First-principles data

[DFT (PBEsol)] O diffusion along the coincidence interface between Rh (111) and the (0001) face of β-Si3N4, periodic interface cell with 25:3 surface cells, 30° between the lattices, Si3N4 strain 2% × 2% (remark: the same calculation in r2SCAN missed its lab check; an idealized interface; metastable, as the host can rebuild around the defect): energy of the O interstitial relative to the lowest-energy O configuration there = 0.19 eV
[RPBE] O diffusion along the coincidence interface of Cu(111) with Ru(0001), domain matching at 13:12 surface unit cells, 16.1° twist, Ru carrying strains of -2.7% and -2.7% (remark: the same calculation in r2SCAN missed its lab check; an idealized interface): energy of the O interstitial relative to the lowest-energy O configuration there = 0.00 eV